{"formula": "calcium hafnium oxide Ca6HfO8", "sg": "Fm-3m", "case": "O-site vacancy", "xc": "r2SCAN, against HSE06's band edges", "oxygen vacancy donor level below the conduction band minimum [eV]": 1.62, "deepest defect energy level (above the VBM or below the CBM, whichever is closer) [eV]": 2.69}